Simulation summary

clean (001)-oriented monoclinic HfO2 surface, C atom (bonded to 2 F and C, and to O of the surface) of intact adsorbed hexafluorobutadiene, coverage 0.95 per nm² by r2SCAN ΔSCF on r2SCAN+rVV10 geometries (remark: its lab check passed, but had no case like this; the surface is metastable, as it has a lower form; at best metastable, as a reacted form is lower; a bond of the surface opens; less sure, as electrons probably drifted into a level that the hole pulls down) => core-level C 1s binding energy (from the vacuum level of the adsorbate-free surface, calibrated to one measured line) 296.69 eV
OH-terminated α-cristobalite SiO2(101) bearing 4.9 single Si–OH groups per square nanometer, C atom (in C2H6O3P; bonded to 3 H and O; one of 2 alike) of the adsorbed product of the step O-H* + PO(OMe)3 → O-PO(OMe)2* + MeOH, coverage 0.61 per nm² by PBEsol ΔSCF on r2SCAN+rVV10 geometries (remark: its lab check passed, but had no case like this; the product may have lower forms) => core-level C 1s binding energy (from the vacuum level of the adsorbate-free surface, calibrated to one measured line) 292.46 eV